CuGeSeTe (P4/mmm) / DFT-PBEsol / Debye temperature ΘD from the average sound velocity: 275.6 K
Mg10TlIn (C2, No. 5) / DFT-PBEsol / V/N: 22.6 Å³ per atom